With r²SCAN, we obtain for soda niter (NaNO3) a net spin moment of 0.0 Bohr magnetons per atom. Calculations on Li3NdSe3 [R-3] with r²SCAN yield a formation energy from the elements of -1.7 eV per atom. With r²SCAN, we obtain for Dy4Ni3Ga [Pmm2] (remark: 4f moments left out) a net spin moment of 0.0 Bohr magnetons per atom. With HSE06, we obtain for Cd2PbI6 [R-3] a theoretical smallest direct band-gap energy E_g,dir of 3.55 eV. With the study of doping limits (r²SCAN+rVV10, against HSE06's band edges), we obtain for PdPS [Pbcn] an n-type Fermi-level limit below E_C of -0.48 eV, an E_F − E_V at the p-type doping limit of -0.16 eV and a doping limit (lesser of n-type and p-type) of -0.48 eV. Calculations on gamma-GaSe [R3m] with the study of doping limits (r²SCAN+rVV10, against HSE06's band edges) yield an n-type Fermi-level limit below E_C of -0.07 eV and an E_F − E_V at the p-type doping limit of -0.84 eV. With r²SCAN, we obtain for Ta10Si6N [Pmma] (no spin) a theoretical band-gap energy of 0.0 eV. With r²SCAN, we obtain for a neutral vacancy on the O sublattice (V_{O}) in BaNi2As2O8 [R-3] a change in total supercell magnetisation on introducing a vacancy of 0.00 μ_B. Calculations on Pd3Si [Pnma] with r²SCAN yield a lowest energy change on exchanging the positions of two dissimilar atoms of 2.70 eV. With r²SCAN+rVV10, we obtain for InZnAsSe(01-18) [R3m] a surface energy per unit area of 0.6 J m⁻². Calculations on Sn2Y(150) [Cmcm] with PBEsol yield a work function Φ of 4.0 eV. Calculations on WMgO4 [Cmmm] with an optimally tuned hybrid (PBE-based) yield a tuned short-range Hartree–Fock exchange fraction of 23.3 % and a spread of the WF selected for tuning of 1.13 Å². Calculations on GaMnCuS3 [C2221] with r²SCAN+rVV10 yield an energy of the next band above the CBM at the same k-point, relative to the CBM of 0.24 eV, a minimum splitting between the top two valence bands near the VBM of 0.02 eV, a m_h* along the lightest direction of 1.73 m_e, a maximum eigenvalue of the hole effective-mass tensor of 2.42 m_e, a splitting between the spin-up and spin-down valence band maxima of 0.00 eV and an energy separation between the highest and second-highest valence bands at the VBM k-point of 0.10 eV. With r²SCAN+rVV10, we obtain for Zn3TeS2 [Cc] a m_h* along the lightest direction of 0.27 m_e, a maximum eigenvalue of the hole effective-mass tensor of 2.30 m_e, a splitting between the spin-up and spin-down valence band maxima of 0.00 eV and an energy separation between the highest and second-highest valence bands at the VBM k-point of 0.15 eV. Calculations on the (100) surface of SrRhPb [C2/m] with r²SCAN yield a surface energy per unit area of 0.5 J m⁻². With OFR2, we obtain for interstitial He (He_{i}) in RuNi7 [Fm-3m] (remark: in a cell of 16 atoms) an interstitial helium binding energy of -4.44 eV and an excess volume of the cell with one added He atom over the pristine cell of 8.2 Å^3. Calculations on AlB2-type MnB2(10-11) with r²SCAN (remark: on (10−11), O next to Mn, H to B and Mn) yield a r2SCAN H2O* dissociation barrier of 1.01 eV, a r2SCAN E_act for surface dissociation of H2O (gas-phase initial state) of 0.73 eV and a r2SCAN transition-state energy for H2O dissociation of 0.731 eV. Calculations on Zn3Ti2 [P4/m] with r²SCAN yield a maximum local magnetic moment of 0.75 μ_B, a saturation magnetisation μ_0M_s of 0.00 T, a spin polarization ratio at the Fermi energy (absolute value) of 0.00 % and a lowest energy among non-FM spin configurations, referenced to FM of -8 meV per magnetic atom. Calculations on the (100) surface of ZrAu [P4/mmm] with r²SCAN yield a work function Φ of 4.2 eV. Calculations on Tl3Ca4O9 [C2/m] with r²SCAN+rVV10 yield a shear modulus μ of 42 GPa and a modulus of elasticity in tension of 114 GPa. With G0W0@r²SCAN (with r²SCAN's spin-orbit coupling added), we obtain for K2NiF4-type ZrBa2O4 a theoretical min. direct gap (G0W0, incl. SOC) of 5.36 eV and a theoretical G0W0+SOC direct–fundamental gap difference of 0.16 eV. Calculations on InGaBr3 [P21/c] with derived from a search for surface states (r²SCAN+rVV10) (remark: may differ on a face or cut of like energy) yield a surface-to-bulk band gap ratio (semilocal DFT) of 98 %. With r²SCAN+rVV10, we obtain for YNiBN [P4/nmm] a theoretical band-gap energy of 0.0 eV. With G0W0@HSE06 (with r²SCAN's spin-orbit coupling added), we obtain for CdMg3Te4 [P-43m] (start: HSE06) a minimum direct G0W0 band gap with spin-orbit coupling (HSE06 starting point) of 3.23 eV and a G0W0+SOC offset of the lowest direct gap above the band gap (HSE06 starting point) of 0.00 eV. With HSE06, we obtain for calcite-type InBO3 [R-3c] a net spin moment of 0.0 Bohr magnetons per atom. With r²SCAN, we obtain for the (11-20) surface of Fe2Co3Al [P-3m1] a surface energy per unit area of 2.6 J m⁻². Calculations on ZnCd2Te3 [Imm2] with a fit to the RPA's screening (on r²SCAN's bands) yield a screening wave vector of 1.13 Å⁻¹. Calculations on the (010) surface of Mg3NiRh2 [Cmmm] with r²SCAN yield a work function Φ of 4.2 eV. Calculations on TaOsSi [P-62m] with r²SCAN yield an average volume per atom of 15 A^3/atom. Calculations on Al7Cu2Y3(10-11) [R-3m] with r²SCAN yield a surface energy per unit area of 1.4 J m⁻². With r²SCAN, we obtain for ZrTiAl [P63/mmc] a net spin moment of 0.0 Bohr magnetons per atom. Calculations on Mo5Ta7 [Cmmm] with r²SCAN yield a bulk modulus B of 230 GPa.